Calculated properties

r2SCAN+rVV10 predicts that SnSbAs [No. 156] has a field gradient Vzz (As) of 0.47 ×10²¹ V/m², a field gradient's asymmetry (As) of 0.00, a quadrupole coupling size (As) of 3.55 MHz and a highest NQR line (As) of 1.78 MHz. r2SCAN+rVV10 shifted to the HSE06 gap predicts that CuGaTeSe [No. 24] has a refractive index at long wavelengths of 3.06, an electronic permittivity of 9.38, a refractive index at 589 nm of 3.56, a birefringence at long wavelengths of 0.031, a birefringence at 589 nm of 0.041 and an onset of direct absorption at 1 per μm of 1.27 eV. DFT-r2SCAN predicts that W2CoP3 [C2/m] (remark: metallic, and in good metals electrons carry most of the heat) has a bulk over shear modulus of 1.85, a longitudinal sound speed of 5.80 km/s, a transverse sound speed of 3.25 km/s, a mean sound speed of 3.62 km/s, a Debye temperature of 448 K and a minimum lattice thermal conductivity of 1.2 W/(m K). r2SCAN+rVV10 gives BiMgSe2I [C2/m] a volume of 28.0 Å³/atom. DFT-r2SCAN predicts that CoRh6Pt2 [C2/m] has an electrons per atom (filled shells, Co 3d) of 7.5, a band centre from the Fermi level (filled shells, Co 3d) of -2.98 eV, an electrons per atom (filled shells, Rh 4d) of 8.2, a band centre from the Fermi level (filled shells, Rh 4d) of -2.96 eV, an electrons per atom (filled shells, Pt 5d) of 8.9 and a band centre from the Fermi level (filled shells, Pt 5d) of -3.87 eV. r2SCAN shifted to the HSE06 gap predicts that MgPdF4 [No. 65] has a refractive index at 589 nm (along a) of 1.61, a refractive index at 589 nm (along b) of 1.56 and a refractive index at 589 nm (along c) of 1.59. DFT-HSE06 gives SrHfP2 [R3m] a calculated band gap with spin-orbit coupling of 0.00 eV. DFT-r2SCAN gives NbMnP [Pnma] a mean Bader charge (Nb) of 1.12 e, a mean Bader charge (Mn) of 0.37 e and a mean Bader charge (P) of -1.50 e.